First-principles data

PBEsol run on wurtzite GaN with Ca on 8.33% of the cation sites and Nb on 4.17% of the cation sites, stress-free, one quasi-random Ga42Ca4Nb2N48 cell (remark: the same calculation in r2SCAN+rVV10 missed its lab check) finished: high-frequency relative permittivity ε_∞ perpendicular to c = 6.17, electronic contribution-only relative permittivity ε_∞,33, 3 ∥ c = 6.37
r2SCAN run on GaN (wurtzite), Be content 16.7% and Hf content 16.7% of cation sites, zero external stress, random alloy modelled by one Ga32Be8Hf8N48 SQS (remark: the same calculation in r2SCAN+rVV10 missed its lab check) finished: high-frequency relative permittivity ε_∞ perpendicular to c = 5.70, electronic contribution-only relative permittivity ε_∞,33, 3 ∥ c = 5.89